At the DFT-PBEsol level, the C(P) defect in Al2NP (R3m) (1 in 7) (remark: doubtful) shows a net spin magnetic moment per cell of 0.261 Bohr magnetons and a largest atomic spin magnetic moment of 0.016 Bohr magnetons. At the WC level, the Sn(Ta) defect in Ba2LaTaO6 (R-3) (1 in 4) shows a net spin magnetic moment per cell of 0.985 Bohr magnetons and a largest atomic spin magnetic moment of 0.096 Bohr magnetons. According to DFT-PBE, Ni substituting for Cu in CuCrS2 (R3m) (1 in 7) has a net spin magnetic moment per cell of 20 Bohr magnetons and a largest atomic spin magnetic moment of 3.180 Bohr magnetons. According to DFT-PBEsol, the neutral Vac(Mo) defect in MoPO5 (P4/n) (28-atom cell) has a net spin magnetic moment per cell of 1.999 Bohr magnetons. At the DFT (r2SCAN) level, a neutral In vacancy (site 5 of 5) in In5NP2As2 (Cm) (30-atom cell) (remark: doubtful) shows a net spin magnetic moment per cell of 0.391 Bohr magnetons and a largest atomic spin magnetic moment of 0.115 Bohr magnetons. At the DFT-PBEsol level, a vanadium dopant on a tungsten site (site 1 of 2) in SnWO5 (Pm) (1 in 4) (remark: doubtful: the moment doesn't fit the electron count, so bands are partly filled on this k-mesh) shows a net spin magnetic moment per cell of 0.883 Bohr magnetons and a largest atomic spin magnetic moment of 0.099 Bohr magnetons. At the optB88-vdW level, the Ge(B) defect in cristobalite-like boron phosphate (1 in 5) shows a net spin magnetic moment per cell of 1 Bohr magnetons and a largest atomic spin magnetic moment of 0.346 Bohr magnetons. According to vdW-DF-cx, P substituting for O (site 1 of 3) in Ta2O5 (Cmmm) (10% P) (remark: doubtful) has a net spin magnetic moment per cell of 0.000 Bohr magnetons and a largest atomic spin magnetic moment of 0.000 Bohr magnetons. According to PBE+D3(BJ), the neutral S(Mo) defect in WMoS3Te (P3m1) (24-atom cell) (remark: doubtful: the moment doesn't fit the electron count, so bands are partly filled on this k-mesh) has a net spin magnetic moment per cell of 0.687 Bohr magnetons and a largest atomic spin magnetic moment of 0.116 Bohr magnetons. At the DFT-PBE level, the Cl(S) defect (site 1 of 4) in HfSnS4 (P3m1) (1 in 16) (remark: doubtful) shows a net spin magnetic moment per cell of 0.330 Bohr magnetons and a largest atomic spin magnetic moment of 0.097 Bohr magnetons. At the WC level, Zn substituting for Li in LiF (Fm-3m) (1 in 27) (remark: doubtful: a missing or small moment may come from starting with too little spin, or none) shows a net spin magnetic moment per cell of 0.000 Bohr magnetons and a largest atomic spin magnetic moment of 0.000 Bohr magnetons. According to DFT-PBEsol, the C(N) defect (site 4 of 4) in GeSi2N4 (Cc) (1 in 16) has a net spin magnetic moment per cell of 1 Bohr magnetons and a largest atomic spin magnetic moment of 0.365 Bohr magnetons. At the PBE+D3 level, the As(Se) defect (site 2 of 4) in RbKSe3 (P1) (1 in 18) (remark: doubtful) shows a net spin magnetic moment per cell of 0.000 Bohr magnetons and a largest atomic spin magnetic moment of 0.000 Bohr magnetons. According to revPBE+D3(BJ), the Al(Zn) defect in Sr2ZnN2 (I4/mmm) (1 in 5) has a net spin magnetic moment per cell of 0.925 Bohr magnetons and a largest atomic spin magnetic moment of 0.055 Bohr magnetons. At the DFT-PBEsol level, the Sb(Te) defect in NaAlSTe (Pmm2) (1 in 8) (remark: doubtful: the moment doesn't fit the electron count, so bands are partly filled on this k-mesh) shows a net spin magnetic moment per cell of 0.811 Bohr magnetons and a largest atomic spin magnetic moment of 0.182 Bohr magnetons. At the PBE0 level, the P(Te) defect (10-fold site) in K5Te3 (P-1) (1 in 12) (remark: doubtful) shows a net spin magnetic moment per cell of 1 Bohr magnetons and a largest atomic spin magnetic moment of 0.679 Bohr magnetons.